DFT results

Ga₃NO₃ (space group P6₃/m), (10-10)-plane biaxial strain: +2.4% by GFN1-xTB (tight binding) → energy relative to the unstrained cell 7.329 meV/atom, mean in-plane stress, positive in tension 3.424 GPa
ScGaO₃ (space group R-3), under uniaxial strain of -1.5% in the [11-20] direction by PBEsol → energy relative to the unstrained cell 1.658 meV/atom, uniaxial stress, positive in tension -3.118 GPa
Fe₂Cr₂C (space group P4/mmm), under uniaxial strain of -1% in the [001] direction by PBE (remark: doubtful) → energy relative to the unstrained cell 2.038 meV/atom, uniaxial stress, positive in tension -5.760 GPa
rhombohedral Bi2Se3 (space group R-3m), +2% biaxial strain in the (0001) plane, other dimensions held by PBE+D3(BJ) → energy relative to the unstrained cell 7.364 meV/atom, mean in-plane stress, positive in tension 2.031 GPa
In₂Sc₃N₅ (space group R-3m), (0001)-plane biaxial strain: +3% by PET-MAD-S 1.6 (machine-learned potential) → energy relative to the unstrained cell 27.73 meV/atom, mean in-plane stress, positive in tension 11.98 GPa
sodalite-type magnesia, (001)-plane biaxial strain: -2% by PET-OMAD-S (machine-learned potential) → energy relative to the unstrained cell 7.659 meV/atom, mean in-plane stress, positive in tension -4.296 GPa
GaSe, sheet, +1% uniaxial strain along a shortest lattice vector by r2SCAN → energy relative to the unstrained cell 0.612 meV/atom, uniaxial stress, positive in tension 0.757 N/m
AlGa₄As₅ (space group I-4), -2.4% biaxial strain in (001), no Poisson relaxation by GFN1-xTB (tight binding) → energy relative to the unstrained cell 11.57 meV/atom, mean in-plane stress, positive in tension -3.523 GPa